DFT results

With r²SCANh, we obtain for layered perovskite lanthanum dititanate in P2₁, monoclinic a total magnetic moment per atom of 0.00 Bohr magnetons per atom. Calculations on FrNb₃O₈ in R-3c, rhombohedral with HSE06 yield a total magnetic moment per atom of 0.00 Bohr magnetons per atom.